Within DFT (LDA), a bilayer of PtSSe (S-Pt-Se from the bottom) on HfS2 in AbC CbA stacking (sites lettered from the bottom, anions in capitals, strained to a common lattice) (remark: not checked against measurements) is found to have a stacking energy ΔE_stack relative to the AbC AcB registry of 71.62 meV per unit cell, a vertical distance between the nearest atomic planes of adjacent layers of 3.442 Å and a dipole potential step (upper vacuum relative to lower vacuum) of 851.2 mV.